Calculated properties

At the r²SCAN+rVV10 level, the etch step (*O)2Si(OH)2 + H2O(g) + H2O(g) → (*O)Si(OH)3 + *OH + H2O(g) (H2O breaking the Si-O back bond, with a second H2O as the proton's relay; once the site has reacted with 1 H2O) on α-cristobalite SiO2(101) with 4.9 single silanols per nm² (1.63 nm² cell) shows an atomic charge of the reacting Si atom at the transition state from Bader analysis of 3.35 e.
According to DD-PBE0, a molecule of O₂ occupying an interstice of an amorphous InGaZnO₄ network quenched at 3 kelvin per picosecond (mean over sites beside voids) (remark: a learned potential made the glass; not checked against measurements, and a related check on crystals missed) has an effective U of the defect of 0.22 eV.
According to rev-vdW-DF2, SiF₄(ads) → SiF₃(ads) + F(ads) on Si-terminated CoSi₂(111) (remark: this method missed its lab check) has an ETS − EIS, with the adsorbed reactant as initial state of 1.04 eV and an ETS relative to the gas-phase reactant of 0.84 eV.
At the HISS level, V_Ga + H near the interface of an amorphous Al₂O₃ film on amorphous InGa₃Zn₂O₈ (2.2 Å into the amorphous InGa3Zn2O8 from interface 1) (remark: one site in one model; includes a wider rearrangement of the stack; not checked against measurements) shows an energy of reaction for passivation, atoms referenced to H₂ molecules, Fermi energy at midgap of a-InGa₃Zn₂O₈ (negative = exothermic) of -2.37 eV.
At the PBEsol level, the band of the symmetric Si-H stretch of SiH2 bonded to Cl and Ge (one mode per cell) at the reacting site after the step SiH2Cl2(g) → SiH2Cl* + Cl* (at the two atoms of one dimer (bare Si and bare Ge)) on Si(001)-2×1 with all other surface sites capped by H (2.4 nm² cell) (remark: not checked against measurements; the product may have lower forms; rough, from few k-points) shows a total in-plane IR intensity per cell (both components added) of 130 km/mol.
According to harmonic transition-state theory on RPBE//rev-vdW-DF2, the reaction Ru(EtCp)(dmpd)* → Ru(CH3C(CH)CHC(CH2)CH3)(EtCp)* + H* on Ru(0001) precovered with 7.5 NH per nm² (1.59 nm² cell, dmpd: 2,4-dimethylpentadienyl) (remark: any barrier to entering the layer is left out; may be too fast, as any rise to the separated fragments isn't counted) has a log₁₀ of the reaction probability per gas-surface collision at 300 °C, without blocking by the layer of -23.8.
At the LAK + Boltzmann transport with a constant mean free path level, Hf2CuSb3 (P-4m2) (r2SCAN structure) (remark: not checked against measurements) shows a [ρ(B) − ρ(0)]/ρ(0) (orbital, B ⊥ J, mean of three axes, Bλ = 100 T nm) of 1.3 %, a [ρ(B) − ρ(0)]/ρ(0) (orbital, B ⊥ J, mean of three axes, Bλ = 1000 T nm) of 47 %, a longitudinal orbital magnetoresistance Δρ/ρ at Bℓ = 100 T nm, averaged over three axes of 0.40 % and a longitudinal orbital magnetoresistance Δρ/ρ at Bℓ = 1000 T nm, averaged over three axes of 6.0 %.
According to ωB97M-V/SMD//B3LYP-D4, the cleavage of the Sn–O bond by aqueous F⁻ in the Sn(OH)₃-OSn(OH)₃ cluster model of SnO₂ (3 further explicit waters, etchant at 1 mol/L, a path on which the metal first binds the new group) (remark: this method missed its lab check; another path, with a much lower barrier, may be taken instead; the metal has fewer neighbors than in many solids, so may react far more easily than its film; the metal may hold too few waters; ωB97M-V's barriers on metals are below measured ones; forms with a further bridge, which can be much lower, were left out) has a ΔE‡_elec(gas) contribution to ΔG‡ (25 °C) of 0.8 kJ mol⁻¹, a continuum solvation contribution to ΔG‡ at 25 °C of 35.3 kJ mol⁻¹, a zero-point energy contribution to the Gibbs free energy of activation at 25 °C of -0.4 kJ mol⁻¹, a thermal enthalpy contribution to the Gibbs free energy of activation at 25 °C of 0.0 kJ mol⁻¹ and an entropic contribution (−TΔS‡) to the Gibbs free energy of activation at 25 °C of 0.1 kJ mol⁻¹.
According to LDA, rock salt-type GaN:Y (25% of cations) (stress-free, one quasi-random Ga36Y12N48 cell) (remark: not checked against measurements) has a unit-cell edge length a of 4.420 Å.
At the CCSD(T)//ωB97X-D3(BJ) level, the gas-phase dissociative electron attachment e⁻ + EtCOOH → C2H5⁻ + HOCO (parent molecule: propionic acid) (remark: not checked against measurements) shows a thermochemical reaction threshold ΔE(0 K) of 4.24 eV.
According to PBEsol on HSE06 geometries, a pair made of an O monovacancy and a Mg-on-Hf substitution in monoclinic HfO₂ (P2₁/c, #14) (charge -1, spin 1/2, on the O site with 3 Hf at a mean 2.08 Å, about C1 symmetry, nucleus: O with 3 Hf at 2.05 to 2.11 Å, 2.11 Å from the atom with the most spin) has an isotropic ¹⁷O hyperfine constant A_iso of -5.95 MHz, an A_dip(¹⁷O) (A∥ = A_iso + 2A_dip) of -3.11 MHz, a ¹⁷O nuclear quadrupole coupling e²Qq/h of -1.10 MHz and a local spin population from Voronoi analysis of 0.054 electrons.
According to LAK on r²SCAN geometries, a Ga atom (bonded to 4 O; 3.46 Å from the defect) at interstitial H (charge +1; as a hydroxyl; nearest metals In at 2.4 Å, Ga at 2.7 Å, In at 2.7 Å, In at 2.8 Å and In at 2.9 Å) in amorphous In-Ga oxide (In:Ga = 3:1) (remark: such values missed their lab check; a learned potential made the glass) has a ⁷¹Ga quadrupole coupling C_Q (eQV_zz/h) of 14.9 MHz.
At the PBE0-D3(BJ)//ωB97X-D3(BJ) level, the gas-phase reaction HCl + cyclo[OSiH2OSiH2OSiH2OSiH2] → HOSiH2OSiH2OSiH2OSiH2Cl (second reactant: a molecular model of a siloxane ring of four Si; surface modeled: silica) (remark: not checked against measurements) shows a ΔrH(298 K) of 4.2 kJ mol⁻¹.
At the r²SCAN+rVV10//rev-vdW-DF2 level, SiI₂N(CH₃)₂(ads) → SiIN(CH₃)₂(ads) + I(ads) on Si-terminated Mo₃Si(110) (remark: the same calculation in rev-vdW-DF2 missed its lab check; the saddle has no imaginary mode on a rigid slab) shows an ETS − EIS, with the adsorbed reactant as initial state of 0.12 eV.
According to ωB97M-V//ωB97X-D3(BJ), the post-abstraction complex for MoO₂Cl₂ + SiCl₃ → MoO₂Cl + SiCl₄ (gas phase) (doublet) (remark: not checked against measurements) has a ΔH_298 with respect to the isolated reactants of -93.8 kJ mol⁻¹.
At the r2SCAN level, dissolved Cu in Ta (Im-3m) (remark: this method missed its lab check) shows an activation energy for interstitial diffusion at equilibrium, referenced to the most stable site of 2.79 eV.